Ba2Sc2O5 (space group P4/mmm), at 3 GPa / revPBE0 / calculated smallest direct gap: 3.836 eV